According to r2SCAN meta-GGA, Ti2Ru3Al (P4/mmm) has a computed VBM–CBM gap of 0.00 eV.
At the PBEsol+SOC level, In3ZnPt4Mg4 (P-43m, No. 215) shows a computed VBM–CBM gap of 0.00 eV.
At the DFT (PBEsol) level, Mo3Nb2 (C2/m, No. 12) shows a computed VBM–CBM gap of 0.00 eV.
According to r2SCAN+D3(BJ), the (010) Cu2AgCa2 surface (C2/c, No. 15) (11.1 Å slab) has a computed VBM–CBM gap of 0.00 eV.
According to DFT (PBEsol), the (110) NiPdSb surface (F-43m, No. 216) (4.1 Å slab) has a computed VBM–CBM gap of 0.00 eV.
At the vdW-DF-C09 level, Mg2GeSiO6 (Cc) shows a computed VBM–CBM gap of 3.38 eV.
According to DFT (PBEsol), Co2Ti (Pnma, No. 62) has a computed VBM–CBM gap of 0.00 eV.
At the HISS+SOC level, the (100) GaIn2AsSb2 surface (I-4m2, No. 119) (8.8 Å slab) shows a computed VBM–CBM gap of 1.30 eV.